Simulation summary

crystal	symmetry	method	remark	result
trigonal praseodymium oxysulfide	#164	HSE06	4f levels left out	calculated E<sub>gap</sub> 3.93 eV
orthorhombic Ca1 Mg2 N4 Tc1	#31	r2SCAN	-	T<sub>CW</sub> 27 K
tetragonal Bi1 La1 Pd2 Sn1	#129	HSE06	-	calculated band gap including spin-orbit coupling 0.00 eV
monoclinic C<sub>13</sub>H<sub>18</sub>O<sub>3</sub>	#4	r²SCAN+rVV10	-	m<sub>h</sub>* along a 6.3 mₑ; effective mass of holes in the b direction 11 mₑ
monoclinic Br6 Pa1 Sn1	#12	r²SCAN+rVV10 shifted to the HSE06 gap	-	threshold energy for direct absorption of 1 per micrometer 4.37 eV; calculated optical absorption onset relative to E<sub>g</sub> 1.27 eV; threshold energy for direct absorption of 10 per micrometer 5.15 eV; direct optical absorption coefficient α at λ = 589 nm 0.00 per μm; photovoltaic efficiency limit of a 0.5 μm film from direct optical transitions 0.4 %
Gd4Zr3O12	P1	HSE06	-	calculated E<sub>gap</sub> 5.73 eV
tetragonal Pd4 Sc5 Y1	#123	r2SCAN	-	PDOS(E<sub>F</sub>) of yttrium 4d orbitals per eV per atom of Y 1.31; PDOS(E<sub>F</sub>) of scandium 3d orbitals per eV per atom of Sc 0.80; PDOS(E<sub>F</sub>) of palladium 4d orbitals per eV per atom of Pd 0.18
orthorhombic Ca4 Ni5 P5	#63	r2SCAN	-	volume per atom 16.2 Å3/atom
rhombohedral Mg2 P2 Se6	#148	r²SCAN+rVV10	-	second-order elastic constant C<sub>15</sub> 3.0 GPa
orthorhombic Na2 Np1 O5 Rb1	#71	r2SCAN	elastically unstable	second-order elastic constant C<sub>44</sub> -27.8 GPa; second-order elastic constant C<sub>55</sub> 32.3 GPa; second-order elastic constant C<sub>66</sub> 22.7 GPa
tetragonal Rh4 Y1 Zn3	#123	r2SCAN	-	nearest-neighbour Rh–Zn distance 2.60 Å; nearest-neighbour Y–Rh distance 2.77 Å
orthorhombic O16 Ru7 Ti1	#71	r2SCAN	-	incompressibility 262 GPa
tetragonal Au4 Ni1 Zn2	#139	r2SCAN	-	unscreened plasma frequency 3.58 eV; Fermi-surface rms average of v<sub>F</sub> 6.15 ×10⁵ m/s; ρλ 27.1 ×10⁻¹⁶ Ω m²; minimum plasma frequency 2.90 eV; plasma frequency along the direction where it is highest 3.88 eV; ρ × λ (best axis) 24.8 ×10⁻¹⁶ Ω m²
tetragonal Au2 Ga3 In1	#115	r2SCAN	-	mean atoms-in-molecules (AIM) basin volume for Au 25.1 Å^3; mean atoms-in-molecules (AIM) basin volume for In 20.1 Å^3; mean atoms-in-molecules (AIM) basin volume for Ga 17.0 Å^3
monoclinic O8 P2 Sn1 Sr1	#15	r²SCAN + spin-orbit coupling	-	valence-band spin splitting 0.00 meV; α (VB spin splitting) 0.00 eV Å; CB spin splitting 0.00 meV; spin-splitting coefficient α<sub>CB</sub> 0.00 eV Å
SrMn(PO4)2	C2/m	r²SCAN+U shifted to the HSE06 gap	-	long-wavelength refractive index 1.89; ε<sub>∞</sub> 3.57; refractive index n (λ = 589 nm) 1.96; static electronic birefringence 0.047; 589 nm birefringence 0.065; Abbe value 15
Ge2SiSe4	P21/c	r²SCAN+rVV10 shifted to the HSE06 gap	-	b-axis refractive index at 589 nm 3.14; n at 589 nm along the indicatrix axis 7° from the crystallographic c axis 3.42; n(589 nm) nearly ⊥ bc 3.57
Na3Pm2BiSe6	C2/m	r²SCAN+rVV10	-	conduction-band effective mass 0.74 mₑ
tetragonal Ru1 Zr2	#139	r2SCAN	-	interstitial electron count per f.u. 0.12
orthorhombic Ca1 Mg2 N4 W1	#31	r2SCAN	-	incompressibility 116 GPa
orthorhombic Al5 Ni2 Sc1	#71	r2SCAN	-	DOS at E<sub>F</sub> 0.29 per eV per atom
hexagonal Al1 La3 S7 Ti1	#173	r2SCAN	-	absolute value of the nuclear quadrupole coupling constant of aluminum 0.632 MHz; max. NQR freq. (Al) 0.183 MHz; EFG V<sub>zz</sub> (Ti) -2.30 ×10²¹ V/m²; Ti-site field-gradient asymmetry parameter 0.52; absolute value of the nuclear quadrupole coupling constant of titanium 13.7 MHz; max. NQR freq. (Ti) 2.85 MHz
orthorhombic Ni2 Pt2 Rh1 W1	#26	r2SCAN	-	volume magnetization μ<sub>0M</sub> 0.064 T; Fermi-level spin polarization -26 %
tetragonal Ga8 Sc2 Zn1	#123	r2SCAN	-	DOS at E<sub>F</sub> 0.36 per eV per atom
orthorhombic La5 Sc1 Zn6	#71	r2SCAN	-	G 23.2 GPa; tensile modulus 60.4 GPa; ν 0.30; volumetric mass density 6.29 g/cm³; bulk modulus 50.6 GPa; universal anisotropy 0.94
perovskite yttrium chromite	-	r²SCAN+U	-	conduction-band effective mass 1.30 mₑ
monoclinic B1 Cs2 K1 O3	#5	r2SCAN	-	EFG V<sub>zz</sub> (K) 4.76 ×10²¹ V/m²; K-site field-gradient asymmetry parameter 0.66; absolute value of the nuclear quadrupole coupling constant of potassium 6.94 MHz; max. NQR freq. (K) 3.71 MHz; EFG V<sub>zz</sub> (B) 2.56 ×10²¹ V/m²; B-site field-gradient asymmetry parameter 0.04
FrAl5S8	C2/m	r²SCAN shifted to the HSE06 gap	-	index of refraction at 16° to the a-axis for a wavelength of 589 nm 2.46; b-axis refractive index at 589 nm 2.50; n at 589 nm along the indicatrix axis 31° from the crystallographic c axis 2.51
monoclinic Ba1 Br6 Hf1	#12	r²SCAN+rVV10 shifted to the HSE06 gap	-	b-axis refractive index at 589 nm 1.99; refractive index at 589 nm nearly normal to the ab plane 2.01; index of refraction at 7° to the a-axis for a wavelength of 589 nm 2.05
monoclinic K2 Pb1 S4 Th1	#10	r²SCAN+rVV10	-	5f orbital population per Th atom (occupied states) 0.6; DOS-weighted average of E − E<sub>VBM</sub> over occupied Th 5f states -1.54 eV; 3p orbital population per S atom (occupied states) 4.8; DOS-weighted average of E − E<sub>VBM</sub> over occupied S 3p states -1.93 eV
orthorhombic Cs1 Fe1 Li1 S2	#67	r2SCAN	-	electron effective mass along a 1.6 mₑ
Ta9NbSeS3	P4mm	r²SCAN+rVV10	-	interband contribution to ε<sub>2</sub> at 3 eV 13; interband contribution to ε<sub>2</sub> at 5 eV 13